1. BaAg2GaS4 [I222]: r²SCAN ε1 at 633 nm 4.1, imaginary relative permittivity (2nk) at 633 nm 2.0